DFT results

HSE06 predicts that neutral carbon at an interstitial site in LaSc2NO2 [P-3m1, no. 164] (54-atom cell) has a mean density of states in a window of roughly ±0.4 eV centred on E_F of 0.154 states/eV per atom.
GAM predicts that Ga substituting for Al in ScCu4Al [F-43m] (1 in 4) has a mean density of states in a window of roughly ±0.4 eV centred on E_F of 0.302 states/eV per atom.
HISS gives a neutral titanium monovacancy in TiRhCu [I4mm, no. 107] (27-atom cell) a mean density of states in a window of roughly ±0.4 eV centred on E_F of 0.298 states/eV per atom.
LDA predicts that Y substituting for La in LaGa2 [Cmmm] (under -2.4% of biaxial strain in the (11-20) plane, 25% Y) has a mean density of states in a window of roughly ±0.4 eV centred on E_F of 0.557 states/eV per atom.
AM05 gives In substituting for Sn in Au5Ag5Sn2 [C2/m] (1 in 6) a mean density of states in a window of roughly ±0.4 eV centred on E_F of 0.288 states/eV per atom.
BEEF-vdW gives Nb4Co3Ni3Al2 [Pm, no. 6] a mean density of states in a window of roughly ±0.4 eV centred on E_F of 1.251 states/eV per atom.
PBEsol gives BaZn2AlGa4 [Immm, no. 71] a mean density of states in a window of roughly ±0.4 eV centred on E_F of 0.284 states/eV per atom.
rVV10 gives an antimony-for-tin substitution (site 2 of 2) in Ti2Sn3Se10 [P-1, no. 2] (1 in 6) a mean density of states in a window of roughly ±0.4 eV centred on E_F of 0.404 states/eV per atom.
OFR2 predicts that a phosphorus-for-nitrogen substitution (site 4 of 4) in TaNb2N3 [P-3m1, no. 164] (1 in 24) has a mean density of states in a window of roughly ±0.4 eV centred on E_F of 0.217 states/eV per atom.
TM predicts that a neutral magnesium monovacancy in MgTi2C [P63/mmc, no. 194] (32-atom cell) has a mean density of states in a window of roughly ±0.4 eV centred on E_F of 0.746 states/eV per atom.
r²SCAN+SOC predicts that Pt6PdSn [P4/mmm, no. 123] has a mean density of states in a window of roughly ±0.4 eV centred on E_F of 0.923 states/eV per atom.
r2SCAN gives a magnesium-for-aluminum substitution (site 1 of 2) in D022 tantalum trialuminide [I4/mmm, no. 139] (1 in 27) a mean density of states in a window of roughly ±0.4 eV centred on E_F of 0.189 states/eV per atom.
HSE06 predicts that copper monoxide (CuO) [P42/mmc, no. 131] (remark: doubtful: a missing or small moment may come from starting with too little spin, or none) has a mean density of states in a window of roughly ±0.4 eV centred on E_F of 0.385 states/eV per atom.
PBEsol gives a zinc-for-aluminum substitution (8-fold site) in BaGa4Al3 [P4/mmm, no. 123] (1 in 12) a mean density of states in a window of roughly ±0.4 eV centred on E_F of 0.286 states/eV per atom.
HSE06 gives a neutral Ag vacancy in Ni4AgAl5 [P4/mmm] (40-atom cell) a mean density of states in a window of roughly ±0.4 eV centred on E_F of 0.263 states/eV per atom.
PBEsol gives a neutral rhodium monovacancy in Nb4Rh [R-3m, no. 166] (35-atom cell) a mean density of states in a window of roughly ±0.4 eV centred on E_F of 0.934 states/eV per atom.
r2SCAN predicts that a neutral aluminum monovacancy (next to 8 Al, 2 Mo, 1 Ta and 1 Ti) in TiTaMo2Al8 [Imm2, no. 44] (36-atom cell) has a mean density of states in a window of roughly ±0.4 eV centred on E_F of 0.524 states/eV per atom.
PBEsol+SOC gives VAl2Fe [Fmmm] a mean density of states in a window of roughly ±0.4 eV centred on E_F of 0.836 states/eV per atom, a largest on-site spin moment of 1.947 Bohr magnetons and a maximum magnitude of the site-projected orbital moment of 0.066 Bohr magnetons.
AM05 predicts that an indium-for-gold substitution (next to 8 Au and 2 Zn) in BaAu11Zn [C2/m, no. 12] (9.09% In) has a mean density of states in a window of roughly ±0.4 eV centred on E_F of 0.262 states/eV per atom.
rMS-RPBEl predicts that a neutral Sb vacancy (next to 3 Pt and 1 Sb) in IrPt3Sb8 [R-3] (24-atom cell) has a mean density of states in a window of roughly ±0.4 eV centred on E_F of 0.399 states/eV per atom.
LDA gives substitutional hafnium in fcc cobalt metal (12.5% Hf) a mean density of states in a window of roughly ±0.4 eV centred on E_F of 1.413 states/eV per atom, a spin polarization near E_F of -25.69 %, a net μ_spin per cell of 7.815 Bohr magnetons and a largest on-site spin moment of 1.332 Bohr magnetons.
r2SCAN predicts that Zr3Ti3GeSi2 [P31m, no. 157] has a mean density of states in a window of roughly ±0.4 eV centred on E_F of 0.678 states/eV per atom.
BEEF-vdW gives ordered In2BiSe0.75S0.25 [C222, no. 21] a mean density of states in a window of roughly ±0.4 eV centred on E_F of 0.336 states/eV per atom.
r²SCAN+SOC gives an aluminum-for-germanium substitution (next to 2 Ge and 6 Sc) in scandium digermanide (ScGe2) [Cmcm, no. 63] (1 in 36) a mean density of states in a window of roughly ±0.4 eV centred on E_F of 0.386 states/eV per atom.